Computed values

## Al$_{2}$CuO$_{4}$ (I4$_{1}$/amd, No. 141)
r2SCAN+U results
largest spin moment within a sphere: 0.75 μB